First-principles data

Formula & Space group & System & Theory & Calculated band gap [eV] \\
\hline
LaYSbBi & R3m & +2% uniaxial strain along [11-20], other dimensions held & DFT (r2SCAN) & 0.00 \\
NaAlSe$_2$ & I$\bar{4}$2d & - & DFT (LDA) & 2.42 \\